First-principles data

1. In6Ga2Se6TeS, sheet: PBEsol alloy formation energy referenced to the corresponding In$_{3}$GaSe$_{3}$S and In$_{3}$GaSe$_{3}$Te sheets -0.871 meV atom⁻¹